compound & symmetry & functional & E_f [eV/atom] \\
\hline
monoclinic strontium copper palladium oxide (Sr7Cu8PdO16) & C2/m & HSE06 & -1.55 \\